Simulation summary

| crystal | space group | system | functional | density of states within about 0.4 eV of the Fermi level [states/eV per atom] |
|---|---|---|---|---|
| V5Al | C2/m | Ti substituting for V (site 2 of 3), 1 in 20 | HSE06 | 0.618 |